Computed values

Calculations on the (100) surface of TiTaSi4 in Pmma (7.1 Å film) with DFT-LDA yield an electronic density of states near the Fermi level (within about 0.2 eV) of 0.427 states/eV per atom.

Calculations on a neutral Ru antisite on the P site in skutterudite EuRu4P12 (34-atom host supercell) with DFT-LDA yield a mean radial displacement of the defect's first coordination shell (positive outward) of 0.028 Å and a largest displacement magnitude among host-lattice atoms of 0.186 Å.

With r²SCAN, we obtain for the (010) surface of Hf4NbC3N2 in Imm2 (4.5 Å film) a ⟨dNN⟩ of 2.180 Å, a slab thickness between the outermost nuclei of 2.587 Å and a shortest interatomic contact of 2.128 Å.

With HSE06@PBE, we obtain for a neutral Te antisite on the S site in Mg3Cd3S3Te2Se in P31m, #157 (36-atom host supercell) a computed largest energy gap near the Fermi level of 1.957 eV and a computed occupied-unoccupied gap of 1.957 eV.

With SCAN, we obtain for B2PN in P-4m2, #115 an atomic volume of 8.7 Å³/atom.

Calculations on a neutral lattice vacancy in hexagonal close-packed Ru (36-atom supercell, elemental reference states) with PET-OMat-S (machine-learned potential) yield a defect formation enthalpy ΔHf of 2.78 eV.

Calculations on a (1 0 0)-oriented Ta2NbC3 surface in C2/m, #12 (d_slab = 20.0 Å) with GGA-PBEsol yield a ⟨dNN⟩ of 2.178 Å, a slab thickness between the outermost nuclei of 17.88 Å and a shortest interatomic contact of 2.062 Å.

Calculations on Hf2ZrTi2N5 in I4/mmm, #139 with PET-MAD-S 1.6 (machine-learned potential) yield a lowest optical phonon frequency at Γ (imaginary shown as negative) of 86.67 cm⁻¹.

Calculations on substitutional Zn on the In site (site 1 of 5) in ordered InP0.2As0.8 in Cm, #8 (20% Zn-doped) with WC yield a computed occupied-unoccupied gap of 0.000 eV.

Calculations on substitutional Sc on the Zr site in ordered Zr0.5Ti0.5Si2 in P2_1/m, #11 (substitution level 1/4) with GGA-PBEsol yield an electronic density of states near the Fermi level (within about 0.4 eV) of 0.246 states/eV per atom.

Calculations on a neutral missing In atom in BaInBO3F2 in P-62c, #190 (48-atom host supercell) with GGA-PBEsol yield a cell spin magnetic moment of 2.997 μB and a highest spin magnetic moment among all atomic sites of 0.379 μB.

With r²SCAN, we obtain for substitutional Ge on the P site (site 2 of 2) in B5P3As2 in Imm2, #44 (substitution level 1/9) a computed largest energy gap near the Fermi level of 1.228 eV and a computed occupied-unoccupied gap of 0.000 eV.

Calculations on a (0 0 1)-oriented rock-salt ScN surface in Fm-3m, #225 (d_slab = 11.3 Å) with GGA-PBE yield an E_surf of 1.17 J/m^2.

Calculations on a neutral Ba interstitial in ordered Ba0.25Sr0.75 in Fm-3m, #225 (32-atom host supercell) with r²SCAN yield a largest displacement magnitude among host-lattice atoms of 1.605 Å.

With GGA-PBEsol, we obtain for the (100) surface of CaZnBiF in P4/nmm (4.2 Å film) a CBM depth below vacuum of 2.90 eV.

With DFT-LDA, we obtain for a (11-20)-oriented rhombohedral GeTe surface (d_slab = 8.4 Å) a CBM depth below vacuum of 4.42 eV. Experiment gives GeTe (R3m) an electron affinity of 4.2 eV (2e+20 carriers per cm³, from Al-Al2O3-GeTe junction, tunnelling).